First-principles data

Q: What does rev-vdW-DF2 with spin-orbit coupling give for the ZrS2/In2Te3 heterobilayer with polar α-In2Se3-type In2Te3 (2×2 on √3×√3, rotated 30°, strain on the polar layer, value with P pointing at ZrS2 minus value with P pointing away from it) (remark: not checked against measurements; rough, as the gap is nearly or fully closed)?
A: The relative electrostatic potential shift ΔV_avg (ZrS2 atomic-site average minus polar-layer atomic-site average) is 0.279 V.